ωB97X-D3(BJ) predicts that the transition state of the gas-phase oxidative addition Ru(CH3)Cp(CO) + CH3CH2I → Ru(C2H5)(CH3)CpI(CO) (via the spin-singlet route) has a length of the breaking C–I bond of 2.48 Å, a C-I Mayer bond order (breaking bond) of 0.62, a forming Ru–C bond length of 2.71 Å, a Mayer bond order of the forming Ru-C bond of 0.29, a forming Ru–I bond length of 2.69 Å and a Mayer bond order of the forming Ru-I bond of 0.66.
ωB97X-D3(BJ) predicts that the reactant complex of the gas-phase oxidative addition MoHCp(CO)2 + CH3CH2I → MoH(C2H5)CpI(CO)2 (singlet state) has a d(C–I) for the bond broken by the reaction of 2.13 Å, a Mayer bond order for the carbon–iodine bond that undergoes cleavage in the reaction of 0.99, a Mo–C separation for the bond created by the reaction of 3.87 Å, a bond order (Mayer) of the Mo–C bond formed on going from reactants to products of 0.00, a Mo–I separation for the bond created by the reaction of 2.72 Å and a bond order (Mayer) of the Mo–I bond formed on going from reactants to products of 0.63.
ωB97X-D3(BJ) gives the gas-phase oxidative addition Rh(hfac)(CO) + CH3CH2I → Rh(C2H5)(hfac)I(CO) (hfac: hexafluoroacetylacetonate) a separation in the product of the carbon and iodine atoms whose bond was cleaved of 3.39 Å, a Mayer bond order (MBO) of the cleaved C–I bond in the product of 0.02, a r(Rh–C) for the bond formed in the product of 2.04 Å, a Mayer bond index for the Rh-C bond formed in the product of 1.04, a r(Rh–I) for the bond formed in the product of 2.56 Å and a Mayer bond index for the Rh-I bond formed in the product of 1.08.